Calculated properties

| crystal | symmetry | system | method | remark | result |
|---|---|---|---|---|---|
| Ca$_{2}$Pd$_{3}$AuGa$_{4}$ | P-4m2 | neutral palladium on the gallium site (Pd$_{Ga}$) (site 3 of 3), supercell of 30 atoms | DFT (PBEsol) | - | density of states within about 0.4 eV of the Fermi level 0.482 states/eV per atom |
| Ta$_{6}$NbN$_{7}$ | Amm2 | neutral nitrogen vacancy (V$_{N}$) (site 4 of 4), supercell of 28 atoms | HISS | - | density of states within about 0.4 eV of the Fermi level 0.179 states/eV per atom |
| Ti$_{6}$Rh$_{7}$Al$_{16}$ | Fm-3m | neutral aluminum vacancy (V$_{Al}$) (9-fold site), supercell of 29 atoms | DFT (PBEsol) | - | density of states within about 0.4 eV of the Fermi level 0.657 states/eV per atom |
| 1T-vanadium(IV) selenide | - | niobium substitutional on vanadium (Nb$_{V}$), 1/9 substitution | rVV10 | - | density of states within about 0.4 eV of the Fermi level 0.695 states/eV per atom; spin polarisation near the Fermi level 30.07 %; net spin moment of the cell 6.911 μB; largest spin moment on one atom 0.961 μB |
| B2 RhIn | - | cadmium substitutional on rhodium (Cd$_{Rh}$), 1/16 substitution | DFT-LDA | - | density of states within about 0.4 eV of the Fermi level 0.519 states/eV per atom |
| NbV2 | P63/mmc | - | r2SCAN meta-GGA | - | density of states within about 0.4 eV of the Fermi level 1.012 states/eV per atom |
| Hf2TaS4Se2 | P3m1 | neutral Ta-on-Hf antisite (next to 6 S), 36-atom cell | rVV10 | - | density of states within about 0.4 eV of the Fermi level 0.359 states/eV per atom |
| W$_{3}$VS$_{6}$Se$_{2}$ | Imm2 | phosphorus substitutional on sulfur (P$_{S}$) (next to 3 W), 1/12 substitution | DFT-LDA | - | density of states within about 0.4 eV of the Fermi level 0.438 states/eV per atom |
| Ru$_{7}$Co$_{3}$ | P-6m2 | - | DFT (PBEsol) | - | density of states within about 0.4 eV of the Fermi level 1.010 states/eV per atom; spin polarisation near the Fermi level -4.70 %; shear modulus (Hill average) 169.5 GPa; Young's modulus (Hill average) 428.7 GPa; elastic constant C11 547.3 GPa; elastic constant C12 193.9 GPa |
| TaWSi4 | C2/m | - | TM | - | density of states within about 0.4 eV of the Fermi level 0.244 states/eV per atom |
| molybdenum mononitride | P6$_{3}$/mmc | platinum substitutional on molybdenum (Pt$_{Mo}$) (site 2 of 2), 1/16 substitution | HSE06 hybrid DFT | doubtful | density of states within about 0.4 eV of the Fermi level 0.301 states/eV per atom |
| CrPd$_{9}$Ag$_{2}$ | P4/mmm | molybdenum substitutional on chromium (Mo$_{Cr}$), 1/4 substitution | BEEF-vdW | not the ground state | density of states within about 0.4 eV of the Fermi level 1.047 states/eV per atom; spin polarisation near the Fermi level 16.78 %; largest spin moment on one atom 2.958 μB |